{"formula": "rock-salt MgO with 1 Ti in place of Mg and 1 vacant Mg site in a 16 f.u. cell", "case": "lowest in energy of the arrangements tried, relaxed to σ_ij = 0, I4/mmm space group", "xc": "r2SCAN+rVV10", "remark": "not checked against measurements", "O contribution to the valence band maximum": 0.96, "fractional contribution of titanium to the conduction band edge": 0.86, "fractional contribution of oxygen to the conduction band edge": 0.13}